## Cu₇Cd in Fm3̄m, #225, uniaxial [001] strain of +0.75%
MS-PBEl results
calculated energy band gap: 0.0 eV

## RbLaSe₂ in R3̄m, #166
MS2 results
harmonic mean of the directional hole effective masses: 0.663 m_e

## BaSrW2O8 in I-4
TPSS results
remark: doubtful
average electron effective mass: 3.08 m_e

## B20 cobalt monosilicide, (110) biaxial strain, ε = -3%
GGA-PBEsol results
volume: 10 A^3/atom

## KNiO₆I in P312, #149
HSE results
lattice constant c: 6.118 angstrom
D_calc: 4.129 g/cm³
average nearest-neighbor distance: 1.962 angstrom
smallest first-neighbour distance of oxygen: 1.863 angstrom

## HfTi₅Ge₄ in P4/m, #83
PET-OMat-S (machine-learned potential) results
remark: without LO-TO splitting
maximum zone-center phonon frequency (no LO-TO splitting): 297 1/cm

## AgCuCl₆ in R3̄, #148
r²SCAN results
density of states within about 0.2 eV of the Fermi energy: 0.741 states/eV per atom

## Fe₂Co₂In in R3̄m, #166
DFT-LDA results
total magnetic moment per atom: 1.5 Bohr magnetons per atom

## SrSbAsO₆ in P312, #149
r²SCAN results
a-axis length: 5.091 angstrom
lattice constant c: 5.426 angstrom
D_calc: 5.184 g/cm³
average nearest-neighbor distance: 1.942 angstrom

## SrCuCrS3 in P21/m, spins up-down-up-down
DFT-LDA results
largest single-site spin moment (m_max): 2.798 μ_B
relative energy (ferromagnetic start = 0): 18.09 meV per Cr atom

## PbMgSn3Se2Te3 in Amm2, -1% biaxial strain in the (001) plane
r²SCAN results
d_max from Sn to its first coordination shell: 3.567 angstrom
out-of-plane strain normal to (001): 0.188 %

## MoAu₃Ni in C2/c, #15
vdW-DF-cx results
density of states within about 0.2 eV of the Fermi energy: 0.873 states/eV per atom

## Pt3Cu4 in R3m, -1.5% biaxial strain in the (10-10) plane
GGA-PBEsol results
density of states within about 0.2 eV of the Fermi energy: 0.506 states/eV per atom
strain-induced change in total energy: 7.265 meV per atom
direction-averaged in-plane stress σ_ip (positive for tension): -5.824 GPa

## MgFeO₂ in Pmmm, #47
PBEsol+DMFT results
largest persistent d-electron local moment in the paramagnet: 3.834 μ_B
largest instantaneous d-shell magnetic moment: 3.855 μ_B

## C₈H₃₂B₆CrO₂ in P2₁/c, #14, pressurized to 3 GPa
r2SCAN+rVV10 results
remark: not the ground state; doubtful: the run may have ended in a false, metastable or unconverged electronic or spin state
total magnetic moment per atom: 0.0 Bohr magnetons per atom

## AuCu₃ in Pmm2, #25
r²SCAN results
calculated energy band gap: 0.0 eV
lab value: AuCu3 (Fm-3m): band gap 0 eV (a metal, no gap)

## C₃H₅ClN₂S in P2₁/c, #14
PBE0 results
calculated energy band gap: 6.2 eV

## C₁₄H₈O₂ in P2₁/c, #14, pressurized to 1.5 GPa
r2SCAN0 results
calculated energy band gap: 3.9 eV

## GeSiC3 in R3m
rMS-RPBEl results
remark: doubtful: it includes the strain energy of another functional's geometry
formation energy from the elements: 0.6 eV/atom

## NaRhF₆ in R3̄, #148, +1% equibiaxial strain in (0001), other strain components zero
r²SCAN results
total magnetic moment per atom: 0.2 Bohr magnetons per atom

## MnHg₃Se₄ in P4̄3m, #215, +1% equibiaxial strain in (111), other strain components zero
AM05+SOC results
calculated energy band gap: 0.0 eV

## monoclinic sodium nickel dioxide, +1.5% equibiaxial strain in (001), other strain components zero
r²SCAN results
average nearest-neighbor distance: 2.018 angstrom
smallest first-neighbour distance of sodium: 2.332 angstrom
d_max from Na to its first coordination shell: 2.360 angstrom

## ScGeNO₂ in Imma, #74
r2SCAN+rVV10 results
average electron effective mass: 0.90 m_e

## copper(II) metavanadate (CuV₂O₆) in P1̄, #2, uniaxial [001] strain of -1%
r²SCAN results
remark: doubtful
harmonic mean of the directional hole effective masses: 4.586 m_e